Q: What does revPBE give for Zn2SO(110) surface in P4/mmm, no. 123 (7.1 Å thick film)?
A: The E_surf is -0.02 J/m^2.

Q: What does PBEsol give for TiTaC2(11-20) surface in R-3m, no. 166 (6.2 Å thick film)?
A: The E_surf is 3.91 J/m^2.

Q: What does PBEsol give for C54 TiSi2(001) surface in Fddd, no. 70 (8.5 Å thick film)?
A: The E_surf is 2.15 J/m^2.

Task: estimate the LDA result for zinc-blende GaP(110) surface in F-43m, no. 216 (5.8 Å thick film) (remark: doubtful: it includes the strain energy of another functional's geometry).
Answer: E_surf 1.04 J/m^2
Experiment gives it a surface energy of 1.9 J/m² (zinc-blende, (110) face).

Task: estimate the PET-OMat-S (machine-learned potential) result for B2 CoTi(110) surface in Pm-3m, no. 221 (12.7 Å thick film).
Answer: E_surf 1.71 J/m^2

Task: estimate the PBE result for ordered Sc0.5In0.5N(11-20) surface in P3m1, no. 156 (7.1 Å thick film) (remark: doubtful: it includes the strain energy of another functional's geometry).
Answer: E_surf 1.42 J/m^2

Task: estimate the optB88-vdW result for Pt3Hg(111) surface in Pm-3m, no. 221 (9.2 Å thick film) (remark: doubtful: it includes the strain energy of another functional's geometry).
Answer: E_surf 1.20 J/m^2

Q: What does MACE-MPA-0 (machine-learned potential) give for Cd3SeTe2(100) surface in Imm2, no. 44 (4.5 Å thick film)?
A: The E_surf is 0.16 J/m^2.